DFT results

r2SCAN+rVV10 gives Sr2CaF6 (P3112, #151) a volume of 15.0 Å³ per atom.
r2SCAN meta-GGA gives SrRh (I41/amd, #141) a volume of 27.3 Å³ per atom.
r2SCAN meta-GGA gives the 3R-LaCuO2 (01-12) surface an ionization potential of 4.11 eV.
r2SCANh predicts that hexagonal HoGaO3 (P63cm, #185) (remark: 4f moments left out) has a net magnetic moment of 0.00 μB per atom.